## amorphous SiO2 with 4.1 OH per nm², reaction O-H* + O-Mn(C5H5)* → (O)2Mn* + CpH (later ligand exchange; following O-H* + MnCp2 → O-Mn(C5H5)* + CpH; the grafted Mn is bonded to one O and one OH of the surface), 1.45 nm² cell
transition-state theory on r²SCAN+rVV10 results
remark: this method missed its lab check on barriers; one patch of a glass that a learned potential made; the products lie above the transition state
common logarithm of the reaction rate constant over the barrier (s⁻¹) at T = 100 °C: 6.2
common logarithm of the reaction rate constant over the barrier (s⁻¹) at T = 200 °C: 7.5
common logarithm of the reaction rate constant over the barrier (s⁻¹) at T = 300 °C: 8.4
common logarithm of the reaction rate constant over the barrier (s⁻¹) at T = 400 °C: 9.0

## bare Ge(100), with buckled dimers (p(2×2)), reaction MeOH → OMe* + H* (dissociative adsorption), periodic surface cell, 1.28 nm²
transition-state theory on r²SCAN+rVV10 results
remark: this method missed its lab check on barriers
log₁₀ of the first-order rate constant for reaction from the adsorbed state, in s⁻¹, at 300 °C: 6.5
log₁₀ of the first-order rate constant for reaction from the adsorbed state, in s⁻¹, at 400 °C: 7.4

## (0001)-oriented β-Si3N4 covered by NH2 and NH species at respective areal densities of 6.0 and 6.0 per nm², etch step (*N)2(*NH)SiF + HF(g) + H2O(g) → (*N)2SiF2···*NH2 + H2O(g) (HF adding across the Si-N back bond (to *NH), with H2O as the proton's relay; biaxially strained by -4%), supercell cross-section 1.38 nm²
transition-state theory on HSE06-D3(BJ)//r²SCAN+rVV10 results
remark: r2SCAN+rVV10 missed its lab check on barriers; other bonds change too; the products lie above the transition state
base-10 logarithm of the first-order rate constant in s⁻¹ for reaction of the adsorbed reactant at 25 °C: -14.5
base-10 logarithm of the first-order rate constant in s⁻¹ for reaction of the adsorbed reactant at 250 °C: -3.0
base-10 logarithm of the first-order rate constant in s⁻¹ for reaction of the adsorbed reactant at 600 °C: 3.0